Computed values

Crystal & Symmetry & Functional & Remark & Formation energy per atom [eV atom⁻¹] \\
\hline
orthorhombic VWNbC$_3$ & Imm2 & DFT-LDA & doubtful: it includes the strain energy of another functional's geometry & -0.32 \\
cubic BaSrGe & F-43m & AM05 & - & -0.44 \\
monoclinic Ag$_2$BiSbSe$_4$ & P2/m & PBEsol+D3(BJ) & doubtful: it includes the strain energy of another functional's geometry & -0.16 \\
trigonal AlSiCN & P3m1 & HSE & - & -0.90 \\
orthorhombic TaAlPt$_3$ & Cmcm & GGA-PBEsol & - & -0.78 \\
triclinic K$_2$ScInI$_4$Br$_2$ & P-1 & r²SCAN & - & -1.61 \\
rhombohedral MgHg$_4$S$_3$Te$_2$ & R3m & HSE & - & -0.37 \\
orthorhombic LaAgInGa$_2$ & Imm2 & r²SCAN & - & -0.51 \\
hexagonal TaNiAl & P-6m2 & r²SCAN+rVV10 & doubtful: it includes the strain energy of another functional's geometry & -0.31 \\
orthorhombic Sr$_2$Ag & Pnnm & vdW-DF-C09 & - & -0.10 \\
tetragonal BaLa$_2$ZnSe$_5$ & I4/mcm & HSE & - & -1.97 \\
monoclinic Ta$_2$VCN$_2$ & Cm & HSE & doubtful: it includes the strain energy of another functional's geometry & -0.93 \\